When ordered Ba$_{0.8}$Ca$_{0.2}$ZrO$_{3}$ [Cmmm] is calculated with r²SCAN, the mean Bader charge on barium atoms is 1.58 e, the mean Bader charge on calcium atoms is 1.68 e, the mean Bader charge on zirconium atoms is 2.65 e and the mean Bader charge on oxygen atoms is -1.41 e. When MnPd$_{4}$Pt [Cmmm] is calculated with r²SCAN, the bandwidth of hyperbolic dispersion is 0.00 eV and the ⟨ε$_{2}$^inter⟩ (800–2500 nm) is 48. When Na$_{4}$HgTl$_{3}$ [P$\bar{4}$m2] is calculated with r²SCAN, the number of 5d electrons per mercury atom in filled states is 9.9, the Hg 5d-band center vs. E$_{F}$ (occupied states) is -7.46 eV, the number of 6s electrons per thallium atom in filled states is 1.6, the Tl 6s-band center vs. E$_{F}$ (occupied states) is -6.49 eV, the number of 6p electrons per thallium atom in filled states is 2.4 and the Tl 6p-band center vs. E$_{F}$ (occupied states) is -2.03 eV. When triclinic Ag2AlCoF7 [P-1, triclinic] is calculated with r2SCAN+U, the B$_{0}$ is 80 GPa. We ran r2SCAN+U shifted to the HSE06 gap on KAlVF$_{6}$ [Imma] and found that its long-wavelength refractive index is 1.42, its electronic part of the relative permittivity (ε$_{el}$) is 2.01, its index of refraction at 589 nm is 1.43, its long-wavelength refractive-index anisotropy is 0.016, its double refraction for 589 nm light is 0.019 and its constringence is 80. We ran r²SCAN on LaCu9Al2 [I41/amd] and found that its ρλ along the worst axis is 13.4 ×10⁻¹⁶ Ω m². When TiNbO$_{4}$ [C2/m] is calculated with r2SCAN+U, the bulk modulus divided by modulus of rigidity is 3.14, the P-wave velocity V$_{P}$ is 7.39 km s⁻¹, the transverse sound velocity is 3.50 km s⁻¹, the average speed of sound is 3.93 km s⁻¹, the Debye temperature is 496 K and the κ$_{L}$,min is 1.4 W m⁻¹ K⁻¹. When Ba$_{2}$CaBi$_{2}$CuF$_{14}$ [C2/c] is calculated with r2SCAN+U, the number of 3d electrons per copper atom in filled states is 9.1, the copper 3d band centre (filled states only, valence band top at zero) is -2.87 eV, the number of 2p electrons per fluorine atom in filled states is 5.7 and the fluorine 2p band centre (filled states only, valence band top at zero) is -2.51 eV.